First-principles data

Formula & Case & Theory & Remark & Quadrupole coupling C_Q of ¹⁷O [MHz] \\
\hline
low-density a-InGaZnO$_{4}$ (ρ = 4.75 g/cm³) & O atom (bonded to 2 In and 1 Zn at 1.93 to 2.12 Å), defect-free, quenched sample 4 & HSE06 on r²SCAN geometries & such values missed their lab check; a learned potential made the glass & 5.39 \\